First-principles data

formula	symmetry	system	theory	remark	result
TiN (100), bare	-	reaction [C4H9S]* + MoCl5 → Cl* + [C4H9S]MoCl4 at a full inhibitor layer of butanethiol (bound by BuSH → C4H9S* + ½ H2; 5.6 per nm²), less one molecule per cell,, 1.78 nm² cell, gas at 10 Pa	transition-state theory on optB88-vdW//r²SCAN+rVV10	not checked against measurements; from a constrained structure, not a true saddle; the reference layer relaxed to a lower form; the top may be a constrained point on the way into the layer; with estimated vibrations	log10 of the reaction probability at 400 °C -3.3
YRuB2	Pnma	r2SCAN structure, axes b < a < c	HSE06	-	average Fermi velocity 2.58 ×10⁵ m/s